Computed values

We ran revPBE+D3 on inverse spinel TiFe2O4 [Imma, No. 74] (remark: D3 may have made this false) and found that its calculated bandgap energy is 0.00 eV. Experimentally, TiFe2O4 (Fd-3m) has a band gap of 2.2 eV.